First-principles data

We ran HSE06 on missing oxygen atom in amorphous In-Ga-Zn oxide with In, Ga and Zn in the atomic ratio 1:3:2 (average over 5 sites with 2 Ga + 1 Zn around the O site, EF at the CBM, relative to ½O2) (remark: a learned potential made the glass; not checked against measurements) and found that its formation energy of the defect in the 0 charge state is 3.86 eV.

We ran rev-vdW-DF2 on CH3CH2CH bound to the (001) face of β-Mo2N terminated by both molybdenum and nitrogen (remark: this method missed its lab check) and found that its formation energy referenced to gas-phase CH4 and H2 is 1.56 eV.

We ran HISS on interstitial hydrogen close to the interface between SiO2 and GaN(1-100) (5.7 Å into the GaN from interface 1, bonded to 1 Ga + 1 N at charge +1, bonded to 3 Ga at charge -1, Fermi level at the VBM of GaN, against H2 molecules) (remark: one site in one model; not checked against measurements) and found that its formation energy, charge state +1 is -1.01 eV and its formation energy, charge state -1 is 5.42 eV.

We ran RPBE//rev-vdW-DF2 on CH2C(O)CHNC(ads) on Cu(111) (remark: the same calculation in rev-vdW-DF2 missed its lab check) and found that its E_f (vs. CH4(g), NH3(g), H2O(g), H2(g)) is 9.20 eV.

When CCHCHCHC on the Si-terminated (021) facet of TiSi2 in the C49 structure (axis convention a < c < b) is calculated with RPBE//rev-vdW-DF2 (remark: the same calculation in rev-vdW-DF2 missed its lab check), the formation energy referenced to gas-phase CH4 and H2 is 7.38 eV.

We ran HSE06 on N on O's site in amorphous In-Ga-Zn oxide (In:Ga:Zn = 4:1:1) (at an O site originally bonded to In at 2.05 Å, In at 2.18 Å, In at 2.26 Å, In at 2.46 Å, Fermi level at the conduction band minimum, against ½N2 and ½O2) (remark: a learned potential made the glass; not checked against measurements, and a related check on crystals missed; one site in one model) and found that its formation energy of the defect in the +1 charge state is 5.17 eV and its formation energy of the defect in the -1 charge state is 4.47 eV.

When CHC adsorbed on Ru(0001) precovered with 7.9 CO per nm² (1.02 nm² cell) is calculated with RPBE//rev-vdW-DF2 (remark: the same calculation in rev-vdW-DF2 missed its lab check on clean surfaces), the formation energy referenced to gas-phase CH4 and H2 is 3.73 eV and the adsorption energy difference from the bare surface (positive if weaker) is 1.15 eV.

When CFO adsorbed on Ir(211) is calculated with optB88-vdW//rev-vdW-DF2 (remark: the same calculation in rev-vdW-DF2 missed its lab check), the E_f (vs. H2O(g), CH4(g), HF(g), H2(g)) is 0.88 eV.

When SiH2OH adsorbed on Mo(321) is calculated with optB88-vdW//rev-vdW-DF2 (remark: the same calculation in rev-vdW-DF2 missed its lab check), the energy of formation from H2O(g), SiH4(g) and H2(g) is -3.14 eV.

We ran rev-vdW-DF2 on Ta(NH3)Cl4 adsorbed on N-terminated ε-TaN(10-11) (remark: this method missed its lab check; some starts fell apart, so it may be short-lived) and found that its formation energy relative to Ta(s), HCl(g), NH3(g) and H2(g) is -8.23 eV.

When a substitutional nitrogen impurity (N_O) in low-density (5.53 g cm⁻³) amorphous InGaZnO4 (O site with d(O–Zn) = 1.98 Å and d(O–In) = 2.15, 2.40, 2.40 Å in the defect-free cell, εF at CBM, μ = ½E(N2) and ½E(O2)) is calculated with HSE06 (remark: a learned potential made the glass; not checked against measurements, and a related check on crystals missed; a single hole may be bound too weakly; one site in one model), the formation energy of the defect in the 0 charge state is 4.60 eV.

When interstitially incorporated H close to where the SiO2 film meets the 4H-SiC(1-100) substrate (0.1 Å into the 4H-SiC from interface 1, bonded to 1 O at charge +1, bonded to 1 O at charge -1, Fermi level at the VBM of 4H-SiC, against H2 molecules) is calculated with r2SCAN (remark: one site in one model; not checked against measurements), the formation energy, charge state 0 is 0.86 eV.